First-principles data

Calculations on the gas-phase reaction Zr(tBu)Cl3 → ZrCl3 + tBu with PBE0-D3(BJ) yield a R(Zr-C_LG) in the reactant, LG = leaving group of 2.179 angstrom, a total bond order to the leaving ligand (Wiberg-Mayer analysis) of 0.84, a reciprocal of the compliance constant of the bond that breaks of 193 N/m, a q_Bader(LG), reactant (LG = leaving group) of -0.38 e and a De to unrelaxed fragments of 293 kJ/mol. Calculations on a B interstitial in BN in F-43m (charge -1, atom: B with 1 N at 1.32 Å and 2 B at 1.52 to 1.53 Å, part of the defect) with r2SCAN ΔSCF (remark: such values missed their lab check, which had only other elements) yield a B 1s core-level shift relative to the perfect crystal of -5.42 eV, an initial-state B 1s binding-energy shift with respect to the pristine crystal of -5.31 eV and a ΔEB(B 1s) due to final-state effects (vs. the pristine host) of -0.11 eV. With r2SCAN meta-GGA, we obtain for an O atom (bonded to 4 Zn; 3.31 Å from the defect) at an O vacancy holding two H (charge +2; as one H on metal and a hydroxyl; the missing O was bonded to 2 Ga and 1 Zn; nearest metals Ga at 1.8 Å, Ga at 1.9 Å, Zn at 2.3 Å, Zn at 2.7 Å and Zn at 3.6 Å) in amorphous GaZnO_x (Ga/Zn = 1/2) (remark: not checked against measurements; a learned potential made the glass; without the cell's charged background, about 0.2 eV higher per unit of positive charge; with the core hole its sign may differ) an initial-state O 1s core-level binding energy shift relative to the O average in the defect-free film of 0.49 eV and an initial-state oxygen 1s core-electron binding energy minus that of the same atom without the defect of 0.40 eV. With r2SCAN+rVV10, we obtain for polar orthorhombic (Pca21) HfO2 with Sc on 12.5% of the cation sites and F on 6.25% of the anion sites (fully relaxed, single Hf28Sc4O60F4 SQS) a volume per cation of 33.15 Å³ and a mean polar off-site displacement of the anion sublattice from fluorite of 0.283 angstrom. Calculations on the MoOCl4 adsorbate on a tetragonal MoSi2(112) slab with Si termination and a pre-existing Si adlayer of 16.9 atoms/nm² (in-plane cell area 1.24 nm²) with rev-vdW-DF2 (remark: this method missed its lab check on clean surfaces; the surface itself rearranges; the layer rearranges into a lower form than its reference; it may split as it lands; the layer has a lower arrangement that the search missed) yield a change in adsorbate binding energy from the clean surface (positive = weakened, negative = strengthened) of 0.22 eV. Calculations on the surface reaction H2O(ads) + I(ads) → HI(ads) + OH(ads) on Ni/Si-terminated NiSi(111) with harmonic transition-state theory on optB88-vdW//rev-vdW-DF2 (remark: the same calculation in rev-vdW-DF2 missed its lab check on barriers) yield a log10 of the forward reaction rate per site in s⁻¹ at unit coverages and 200 °C of 8.0, a log10 of the forward reaction rate per site in s⁻¹ at unit coverages and 300 °C of 8.8, a log10 of the forward reaction rate per site in s⁻¹ at unit coverages and 400 °C of 9.3 and a log10 of the site-normalized backward rate constant in s⁻¹ at unit coverages, 300 °C of 10.5. Calculations on an isolated pair of neutral O and Ag atoms (lowest electronic state found, classical scattering by the repulsive part of the potential, O striking Ag at rest, by laboratory energy) with scalar-relativistic r2SCAN (remark: not checked against measurements) yield a −(1/N)(dE/dx)_n at E = 115 eV of 71.2 eV Å², a −(1/N)(dE/dx)_n at E = 344 eV of 127 eV Å², a −(1/N)(dE/dx)_n at E = 1148 eV of 217 eV Å² and a −(1/N)(dE/dx)_n at E = 3445 eV of 298 eV Å². Calculations on the gas-phase reaction Mg(OiPr)2 → MgH(OiPr) + Me2CO with ωB97M-V//PBE0-D3(BJ) (remark: not checked against measurements) yield an enthalpy change of the reaction at 298 K of 149.2 kJ/mol, a reaction Gibbs energy, ΔrG, at T = 298 K and p = 1 bar of 99 kJ/mol, a reaction Gibbs energy, ΔrG, at T = 500 K and p = 1 bar of 63 kJ/mol and a reaction Gibbs energy, ΔrG, at T = 700 K and p = 1 bar of 27 kJ/mol. Calculations on an ordered monolayer of the phosphonic acid C4H11O3P (R-PO(OH)2 → RPO3H* + ½ H2, R = butyl) on Ru(0001) (clean surface) (2-molecule cell, 4.54 molecules/nm²) with rev-vdW-DF2 (remark: this kind of calculation missed its lab check; such changes were mostly too negative) yield a work function shift ΔΦ on coating of -2.74 eV. With rev-vdW-DF2//PBE0-D3(BJ), we obtain for the gas-phase reaction Al(CH3O)Cl2 → AlCl2 + CH3O (remark: not checked against measurements) a molar reaction enthalpy at 298 K of 437.8 kJ/mol. Calculations on the He + Cd system (two neutral atoms in free space) (lowest electronic state found, relative to the separated-atom limit) with scalar-relativistic CCSD(T) (remark: not checked against measurements) yield a V(r = 0.07 Å) of 11192.7 eV, a V(r = 0.1 Å) of 6494.7 eV, a V(r = 0.125 Å) of 4480.1 eV, a V(r = 0.15 Å) of 3254.6 eV, a V(r = 0.2 Å) of 1927.0 eV and a V(r = 0.25 Å) of 1253.6 eV. Calculations on the gas-phase reaction Se(nPr)2 → Se(nPr) + nPr with a collision-limit estimate on PBE0-D3(BJ) (remark: not checked against measurements) yield a log10(k∞,max/s⁻¹) at 200 °C of -8.3, a log10(k∞,max/s⁻¹) at 300 °C of -3.3 and a log10(k∞,max/s⁻¹) at 400 °C of 0.3. With RPBE on r2SCAN+rVV10 geometries, we obtain for one Sb atom on free-standing pristine monolayer 1H-MoTe2 (remark: not checked against measurements) a trans-sheet penetration energy barrier measured from the as-landed position of 3.05 eV. Calculations on Ni2SrP4 in Fddd (r2SCAN-relaxed structure, a < b < c) with HSE06 hybrid DFT yield an average carrier speed at the Fermi level of 5.17 ×10⁵ m/s. Calculations on the antipolar Pbca phase of ZrO2 with 12.5% of the cations replaced by La, another 6.25% by Ge and 3.12% of the O atoms removed for charge compensation (fully relaxed, single Zr26La4Ge2O62 SQS) with r2SCAN+rVV10 (remark: the antipolar phase is strongly distorted) yield a mean Bader charge on La atoms of 2.15 e, a mean Bader charge on Zr atoms of 2.68 e, a mean Bader charge on Ge atoms of 2.49 e and a mean Bader charge on O atoms of -1.34 e. With r2SCAN+rVV10, we obtain for a suspended 4-cation-layer-thick TiO2 membrane cut parallel to the (101) plane of anatase (I41/amd) ((2×1) cell, NH-for-O substitution at a coverage of 2 per 39 Å² on each side) (remark: not checked against measurements; sensitive to the arrangement of H; the k-mesh can miss a band edge) an average ionization potential of the two surfaces of 6.23 eV, an EA (average of both surfaces) of 3.79 eV and a calculated electronic band gap (counting any surface states) of 2.44 eV. Calculations on PtScGe in Pnma (after r2SCAN structural relaxation, unit cell with b < a < c) with r2SCAN + Boltzmann transport with a constant mean free path (remark: this method missed its lab check; so anisotropic that a polycrystal's value can lie far from the mean) yield an apparent Hall density at T = 295 K based on the magnitude of the average RH of 2.48 ×10²² cm⁻³ and a Hall mobility per nm of mean free path at 295 K of 1.43 cm²/(V s). With PBEsol on r2SCAN geometries, we obtain for substitutional Ru on the Ti site in TiB2 in P6/mmm (remark: not checked against measurements; may not be converged with the cell's size) a solution energy of Ru relative to bulk Ru and bulk Ti of 3.94 eV. Calculations on CHNH2(ads) → CHNH(ads) + H(ads) on TiN(100) with mixed N/Ti termination with harmonic transition-state theory on r2SCAN+rVV10//rev-vdW-DF2 (remark: the same calculation in rev-vdW-DF2 missed its lab check on barriers; the barrier may be too low, as DFT didn't follow the whole path) yield a log10 of the forward rate coefficient in s⁻¹ at 200 °C of 4.3, a log10 of the forward rate coefficient in s⁻¹ at 300 °C of 6.1, a log10 of the forward rate coefficient in s⁻¹ at 400 °C of 7.3 and a log10 of the site-normalized backward rate constant in s⁻¹ at unit coverages, 300 °C of 4.5. Calculations on the formation of [MoO3F(OH)]²⁻(aq) and H⁺(aq) from [MoO3F(H2O)]⁻(aq) with LC-ωPBE-D3(BJ)/SMD//B3LYP-D4 with no outer waters and a literature proton hydration energy (remark: the same calculation in ωB97M-V/SMD missed its lab check; the method's mean absolute error on like measurements is 4.1 log units) yield an acid dissociation constant (pKa) at 25 °C of 12.7. With RPBE//rev-vdW-DF2, we obtain for the reaction Pt(CH3)2(CO)2(g) + 1/2 Si2H6(g) → PtSi(s) + 2 CO(g) + 3/2 H2(g) + 2 CH3(g) (remark: this method missed its lab check, putting depositions too far uphill) an E_elec(products) − E_elec(reactants) of 2.70 eV, a reaction free energy ΔG(T = 200 °C, pi = 1 bar for each gas) of -0.12 eV, a reaction free energy ΔG(T = 300 °C, pi = 1 bar for each gas) of -0.62 eV and a reaction free energy ΔG(T = 400 °C, pi = 1 bar for each gas) of -1.13 eV. Calculations on electron-impact ion-pair formation from gas-phase SiCl3(OAc) yielding SiCl3⁺ and OAc⁻ with B2GP-PLYP-D3(BJ)//ωB97X-D3(BJ) (remark: not checked against measurements) yield a 0 K thermochemical threshold energy of 9.61 eV. Calculations on the gas-phase reaction HfCp2Cl2 → HfCp2Cl + Cl with r2SCAN-D4//PBE0-D3(BJ) (remark: not checked against measurements) yield a molar reaction enthalpy at 298 K of 446.5 kJ/mol. With rev-vdW-DF2, we obtain for the reaction SiCH3* → CH3* + Si* on Si-terminated TiSi(210) (axes b < c < a) a C-Si separation at the saddle point for the dissociating bond of 2.72 angstrom, a magnitude of the imaginary vibrational wavenumber at the saddle point, slab kept rigid of 159 cm-1, a q_ads(TS), net Bader charge of -0.43 e and a ZPVE correction to the forward barrier height of -0.07 eV. With r2SCAN + Boltzmann transport with a constant mean free path, we obtain for Ga3Co in P42/mnm (geometry optimized at the r²SCAN level) (remark: this method missed its lab check; the mean Hall coefficient's sign depends on the scattering that is assumed; the bands' parts of the mean Hall coefficient nearly cancel, so unequal scattering could change even its sign) an initial slope dρ_H/dB of the ordinary Hall resistivity for B ∥ a at 295 K (negative if electron-like) of 6.95 ×10⁻¹⁰ m³/C, a weak-field ordinary Hall constant at 295 K for a c-axis field (positive if hole-like) of -12.9 ×10⁻¹⁰ m³/C and a direction-averaged ordinary low-field Hall coefficient RH at 295 K (negative for electrons) of 0.334 ×10⁻¹⁰ m³/C. Calculations on a top Al atom (originally bonded to 3 O) carrying 3 hfac (the surface has 3 H on its O atoms) on a-Al2O3 surface, no adsorbates (surface area of 1.11 nm² per cell) with r2SCAN+rVV10 (remark: a state may be metastable; crowded by its periodic images; one patch of a glass that a learned potential made) yield a Bader charge of the Al atom of 2.62 e, a summed ligand Bader charge of -2.73 e, a Δz(Al), outward positive of 2.02 angstrom, a shortest bond length between the Al atom and the surface of 1.84 angstrom and a number of surface bonds retained by the Al atom of 2. With DFT-LDA, we obtain for rutile TiO2 with 2 Ti replaced by Sc and 1 oxygen vacancy in a supercell of 8 formula units (single-domain (101) thin film coherent with RuO2, at 0 K and constant strain, energetically preferred among sampled configurations, P1 structure, axes of the rutile parent cell) (remark: the same calculation in r2SCAN+rVV10 missed its lab check; undoped rutile TiO2 comes out much too soft) a directionally averaged static relative permittivity εr of 37.1, a zero-frequency dielectric constant for E ⊥ film plane of 42.3, a static dielectric tensor component εaa of 37.3, a static dielectric constant along b of 34.7 and a c-axis static κ of 39.3. With ωB97M-V//ωB97X-D3(BJ), we obtain for gaseous Rh(iPr-amd)(CO) (name: carbonyl(N,N'-diisopropylacetamidinato)rhodium) (remark: not checked against measurements; spin-contaminated) an E(neutral) − E(anion) at the anion's equilibrium geometry of 1.66 eV. Calculations on the reaction Si-C + H2S → Si-SH + H-C of one molecule with one Si-C bond in hydrogenated amorphous silicon carbonitride (SiCN:H) with 39% H (modelled as Si36N22C28H54) (at one 1.85 Å bond picked as typical, with the attacked Si bonded to 1 H, 1 N and 2 C, and the leaving C to 1 H and 3 Si at angles of 106°, 110° and 116° to the bond, before the molecule comes) with r2SCAN+rVV10 (remark: the glass is a bond-switching model) yield a QTAIM charge of the attacked Si center of 2.83 e and a Bader charge of the leaving carbon of -2.12 e. With DFT-LDA, we obtain for ZrO2 in the tetragonal P42/nmc structure with Sc replacing 6.25% of the cations and F replacing 3.12% of the anions (fully relaxed, single Zr30Sc2O62F2 SQS) (remark: the same calculation in r2SCAN+rVV10 missed its lab check) a mean static relative permittivity at constant strain of 40.6, a minimum principal value of the static relative permittivity tensor at fixed strain of 20.4, a median principal value of the static relative permittivity tensor, constant strain of 48.5 and a largest principal low-frequency dielectric constant, clamped (fixed strain) of 53.0. With rev-vdW-DF2, we obtain for atomic H on the Al/Ir-terminated IrAl(110) surface (2.0 H atoms/nm², most stable site) (remark: this method missed its lab check on pure metals) an Ead of H with μ_H = ½ E(H2) (gas-phase molecule, Ead < 0 exothermic) of -0.60 eV. Calculations on polar orthorhombic (Pca21) Hf0.5Zr0.5O2 with Y on 12.5% of the cation sites and Nb on 12.5% of the cation sites (stress-free, one quasi-random Hf12Zr12Y4Nb4O64 cell, lowest unconstrained path found for polarization reversal in 32 formula units) with r2SCAN+rVV10 yield a volume per cation at the transition state of 34.17 Å³ and a calculated electronic band gap (at the transition state) of 3.66 eV.